DFT results

formula; space group; functional; heat of formation [eV per atom]
AgHg2InS4; #8; PET-OMat-S (machine-learned potential); -0.27